| Compound | Symmetry | Case | Theory | Remark | Electron work function [eV] |
|---|---|---|---|---|---|
| TiPtSi2 | Pmn21 | (100) surface, 4.0 Å film | PBE | - | 4.62 |
| TiTaSi4 | C2/m | (100) surface, 20.4 Å film | LDA | - | 4.44 |
| ordered GeS1.5Se0.5 | - | P(S) (site 1 of 3) in a sheet, 5.56% P | PBE | doubtful | 5.87 |
| ordered MoAs0.5P0.5 | Pmn21 | (100) surface, 6.5 Å film | PBEsol | - | 4.45 |
| Ge4H | - | 2D sheet, with Cl for the outermost H | PBE | - | 5.89 |
| TiIrO4 | - | (100) film, about 10 Å thick ({110} on the underlying tetragonal axes), with S for the outermost O | LDA | - | 6.40 |
| MoCo2B4 | Immm | (100) surface, 6.0 Å film | PBE | - | 5.15 |
| ZrLi | P4/nmm | (100) surface, 4.5 Å film | r2SCAN | - | 3.25 |